Calculated properties

According to strained cells' levels (r²SCAN, without spin-orbit coupling), Cu2SiSe3 in Cc (temperature: 600, bands: hse06, carriers: holes, doping: 19) has a holes' deformation potential of 2.1 eV.
According to strained cells' levels (r²SCAN, without spin-orbit coupling), Ag2HgSiTe4 in I-4 (temperature: 600, bands: hse06, carriers: holes, doping: 19) has a holes' deformation potential of 2.8 eV.